Calculations on Sc2PdRh in P4/mmm with PET-OMat-S (machine-learned potential) yield an elastic constant C44 of 49.10 GPa, a Poisson's ratio (Hill average) of 0.329, a longitudinal speed of sound in a polycrystal of 5.100 km/s, a transverse speed of sound in a polycrystal of 2.575 km/s and an elastic Debye temperature of 330.7 K.

With MACE-MPA-0 (machine-learned potential), we obtain for tetragonal Fe₂PtMnNi₄ in #123 an elastic constant C44 of 124.6 GPa, a Poisson's ratio (Hill average) of 0.297, a longitudinal speed of sound in a polycrystal of 5.390 km/s, a transverse speed of sound in a polycrystal of 2.895 km/s and an elastic Debye temperature of 419.4 K.